Computed values

compound  space group  system  functional  formation energy [eV]
titanium  Fm-3m, cubic  H_i⁰, 36-atom cell, chemical potentials of the pure elements  r²SCAN  -0.81